Calculated properties

- PtSnTa2Se8 [P3m1], neutral Ta vacancy (site 1 of 2), 36-atom cell: DFT (r2SCAN) density of electronic states g(E) within roughly 0.4 eV on either side of the Fermi level 0.336 states/eV per atom
- O₇P₂V [P1], neutral O vacancy defect (Va_O) (site 1 of 4), periodic cell with 40 atoms: hybrid DFT (HSE06) average outward movement of the atoms coordinating the defect site 0.846 angstrom, largest atomic shift in the host crystal 0.846 angstrom
- ordered LaP₀.₂As₀.₈(100) [Immm], 8.6 Å thick film: DFT (LDA) density of electronic states g(E) within roughly 0.2 eV on either side of the Fermi level 0.159 states/eV per atom
- IrLaO₆Sb(112̄0) [P312], 5.3 Å thick film: HSEsol maximum atom-resolved spin moment 0.425 Bohr magnetons